Computed values

BeZnSi2P4 (space group I-4) | DFT (PBEsol) | lowest Γ-point phonon frequency excluding acoustic modes (imaginary reported as negative): 130.5 cm-1
MgTiPtPd (space group F-43m) | DFT (PBEsol) | lowest Γ-point phonon frequency excluding acoustic modes (imaginary reported as negative): 90.49 cm-1
Ca2Zn2Al (space group Immm) | DFT (PBEsol) | lowest Γ-point phonon frequency excluding acoustic modes (imaginary reported as negative): 97.14 cm-1
Ba2Tl2O5 (space group Ima2), -2.4% biaxial strain in the (001) plane | PET-MAD-S 1.6 (machine-learned potential) | lowest Γ-point phonon frequency excluding acoustic modes (imaginary reported as negative): 56.74 cm-1